Computed values

With DFT-r2SCAN, we obtain for GaB4N4P (space group R3m) (remark: without LO-TO splitting) a highest optical phonon frequency at Γ of 1152 cm^-1.
Calculations on NaLiMg2B2N4 (space group C222) with DFT-r2SCAN yield a hole effective mass (harmonic mean over directions) of 1.317 m₀, a largest normal-mode wavenumber at the simulation cell's Brillouin-zone center of 1735 cm^-1 and a mixing energy relative to LiMgBN2 and NaMgBN2 in the I-4m2 structure of -2.695 meV per atom.